DFT results

zinc blende CdS, neutral interstitial hydrogen atom (H_i), simulation box of 32 atoms; DFT (PBEsol); calculated widest DOS gap near the Fermi level E_F: 1.008 eV; calculated HOMO-LUMO energy gap ΔE_HL: 0.000 eV; vs experiment: undoped CdS (sphalerite, F-43m): band gap = 2.4 eV
beta-NaS, neutral sulfur vacancy (V_S), simulation box of 32 atoms; HSE06@PBE; calculated widest DOS gap near the Fermi level E_F: 2.474 eV; calculated HOMO-LUMO energy gap ΔE_HL: 2.474 eV